compound; space group; method; Cu2CdGeSTe3–Ag2CdGeSTe3 mixing energy (Cm endmembers as reference) [meV per atom]
CuAg3Cd2Ge2S2Te6; P1; r²SCAN; 3.220
CuAgCdGeSTe3; P1; r²SCAN; -0.721
Cu3AgCd2Ge2S2Te6; P1; GGA-PBEsol; 2.412